Computed values

When an O atom (bonded to 1 In and 2 Zn; to 1 In and 3 Zn without the defect; 2.12 Å from the defect) at an O vacancy (charge +2; the missing O was bonded to 2 In and 1 Zn; nearest metals In at 2.0 Å, In at 2.1 Å, Zn at 2.8 Å, Zn at 3.5 Å and Ga at 3.6 Å) in amorphous InGaZnO4 is calculated with LAK on r2SCAN geometries (remark: such values missed their lab check; a learned potential made the glass; includes a lasting rearrangement of the glass), the NQCC C_Q for ¹⁷O is 4.89 MHz.